Calculations on the surface reaction NH3(ads) + F(ads) → NH2(ads) + HF(ads) on Si-terminated IrSi(011) (lattice parameters b < a < c) with harmonic transition-state theory on r2SCAN+rVV10//rev-vdW-DF2 (remark: the same calculation in rev-vdW-DF2 missed its lab check on barriers; a lower minimum than the products' lies just after the saddle; no saddle was found on the path) yield a log10 of the backward rate constant in s⁻¹ (300 °C, per site at unit coverages) of 11.8. With optB86b-vdW, we obtain for a 5-layer stack of BN in Ab Bc Ca Ac Ba stacking (sites lettered from the bottom, anions in capitals) (remark: not checked against measurements) a valence band maximum relative to the vacuum above of -5.862 eV and a conduction band minimum relative to the vacuum above of -1.903 eV. With rev-vdW-DF2, we obtain for CH3C-covered Al/Sc-terminated Al3Sc(111) (lateral cell area: 1.16 nm²) (remark: the surface itself rearranges; at best metastable in rev-vdW-DF2) a work function (10.3 per nm²) of 3.36 eV. Calculations on gaseous Mo(PhEt)⁻ (doublet, anion of: (ethylbenzene)molybdenum) with ωB97X-D3(BJ) yield a zero-point energy of 4.279 eV. With transition-state theory on rev-vdW-DF2//r2SCAN+rVV10, we obtain for WCl5 adsorbed on a full inhibitor layer of acetylacetone (enol) (bound by Hacac → C5H7O2* + ½ H2; 2.7 per nm²) on bare W(110) (1.48 nm² cell) (remark: not checked against measurements; the adsorbed precursor is ionized, so this holds only at about one per cell; with estimated vibrations) a Arrhenius activation energy of molecular desorption (400 °C) of 0.73 eV, a log10 of the rate constant of molecular desorption in s⁻¹ (250 °C) of 9.9, a log10 of the rate constant of molecular desorption in s⁻¹ (400 °C) of 11.5 and a log10 of the rate constant of molecular desorption in s⁻¹ (550 °C) of 12.5. With optB88-vdW//r2SCAN+rVV10, we obtain for the reaction MoCl5 → MoCl4* + Cl* at a full inhibitor layer of butylamine (bound by BuNH2 → C4H10N* + ½ H2; 5.6 per nm²) on clean TiN (100) facet (slab cell with a surface area of 1.78 nm²) (remark: not checked against measurements; from a constrained structure, not a true saddle; the adsorbed precursor is ionized, so this holds only at about one per cell) an activation barrier (from the adsorbed state) of 0.61 eV. Calculations on a Ga atom (bonded to 4 O; 2.84 Å from the defect) at an O vacancy holding one H (charge +1; as H on metal; the missing O was bonded to 3 In and 1 Ga; nearest metals In at 2.0 Å, In at 2.2 Å, In at 2.3 Å, Ga at 2.8 Å and Zn at 3.2 Å) in amorphous multicomponent oxide with In, Ga and Zn cations in a mole ratio of 3:1:2 with HSE06 on r2SCAN geometries (remark: such values missed their lab check; a learned potential made the glass) yield a quadrupole coupling C_Q of ⁷¹Ga of 28.4 MHz. With r2SCAN, we obtain for Sn replacing Al at the (101)[010] STGB in θ-CuAl2 (most compressed Al substitutional site, solute coverage 1/0.92 nm⁻²) (remark: not checked against measurements; a lower structure of the clean boundary exists) a segregation energy from a substitutional site in bulk CuAl2 (negative if bound) of 0.46 eV. With LAK on r2SCAN geometries, we obtain for an O atom (of a hydroxyl; neighbours In at 2.18 Å (which has 6 O), In at 2.35 Å (6 O), In at 2.36 Å (6 O); H at 0.974 Å; 0.97 Å from the defect) at interstitial H (charge +1; as a hydroxyl; nearest metals In at 2.7 Å, In at 2.8 Å, In at 2.9 Å, In at 2.9 Å and In at 3.0 Å) in amorphous multicomponent oxide with In, Ga and Zn cations in a mole ratio of 2:3:1 (remark: such values missed their lab check; a learned potential made the glass) a quadrupole coupling C_Q of ¹⁷O of -6.16 MHz and a field-gradient asymmetry η of 0.73. With HSE06 ΔSCF on r2SCAN geometries, we obtain for a nitrogen monovacancy neighboring tin on the gallium site in GaN (charge 0, atom: Ga with 3 N at 1.95 to 2.07 Å, 1.8 Å from the defect) (remark: such values missed their lab check, which had only other elements) a core-level Ga 2p binding-energy shift (relative to the perfect crystal) of -0.40 eV. Calculations on a Zn atom (bonded to 4 O and 1 H; to 4 O without the defect; 1.77 Å from the defect) at an O vacancy holding two H (charge 0; as two H on metals; the missing O was bonded to 3 Ga; nearest metals Ga at 1.8 Å, Ga at 2.0 Å, Ga at 2.4 Å, Ga at 2.8 Å and Zn at 3.2 Å) in amorphous In-Ga-Zn oxide (In:Ga:Zn = 1:4:1) with LAK on r2SCAN geometries (remark: such values missed their lab check; a learned potential made the glass) yield a quadrupole coupling C_Q of ⁶⁷Zn of 15.3 MHz. With r2SCAN, we obtain for S substituting for Al at the Σ5 (310)[001] symmetric tilt grain boundary in CsCl-type RuAl (substituting for Al 0.9 Å from the boundary plane, one solute atom per 0.84 nm²) (remark: not checked against measurements) a segregation energy from a substitutional site in bulk RuAl (negative if bound) of -0.01 eV. With r2SCAN+rVV10 on rescaled rev-vdW-DF2 geometries, we obtain for Ru_Ti in γ-TiAl(110) (Al termination, site depth 1.3 Å) (planes indexed using the cell with four atoms) (remark: the same calculation in rev-vdW-DF2 missed its lab check on pure metals; the slab may have a lower magnetic state) a substitution energy (Ru taken from solid Ru, Ti returned to solid Ti) of -0.47 eV and a segregation energy (from the like site 4.2 Å deep, negative if this site is favored) of -0.48 eV. With r2SCAN, we obtain for interstitial Cl in amorphous In-Ga oxide (In:Ga = 1:2) (charge -1, as a chloride ion, with Cl bonded to Ga at 2.27 Å, Ga at 2.61 Å) (remark: a learned potential made the glass) a highest harmonic wavenumber of the defect's atoms, with the host held of 305 cm-1 and a Bader charge of that Cl of -0.66 e. With r2SCAN+rVV10, we obtain for monoclinic (P21/c) ZrO2 with Ga on 12.5% of the cation sites and F on 6.25% of the anion sites (stress-free, one quasi-random Zr28Ga4O60F4 cell) (remark: not checked against measurements) a calculated band gap (counting any defect levels) of 4.24 eV. Calculations on aqueous-phase scission of the hafnium–oxygen bond in Hf(OH)3-OHf(OH)3 (a molecular model for HfO2) by the OH⁻ ion (no further explicit waters, etchant at 1 mol/L, hydrolysis) with PBE0-D3(BJ)/SMD//B3LYP-D4 (remark: this method missed its lab check; the metal has fewer neighbors than in many solids, so may react far more easily than its film; the metal may hold too few waters; with so few waters the separated reactants lie too high, so the etchant seems too reactive; ωB97M-V's barriers on metals are below measured ones; forms with a further bridge, which can be much lower, were left out) yield a Gibbs energy barrier at 25 °C (largest rise from the reactants or any minimum reached first) of 88.5 kJ/mol and a log10 of the Eyring rate per bond in s⁻¹ (25 °C, 1 mol/L of etchant) of -2.7.